Computed values

| crystal | space group | method | result |
|---|---|---|---|
| monoclinic KAg$_2$BS$_3$ | P2/c, #13 | r2SCAN+rVV10 | theoretical density 4.12 g/cm3; ΔE vs. competing phases 39 meV atom⁻¹; E$_{coh}$ per atom 3.85 eV atom⁻¹ |
| cubic copper(III) fluoride | Im$\bar{3}$, #204 | DFT (r2SCAN) | average volume per atom 12 Å³/atom |
| LuHfAsSe | R3m | DFT (r2SCAN) | shear modulus 43 GPa; modulus of elasticity 114 GPa |
| tetragonal ThCoAl$_2$P | I4mm, #107 | DFT (r2SCAN) | total magnetic moment per atom 0.0 Bohr magnetons per atom |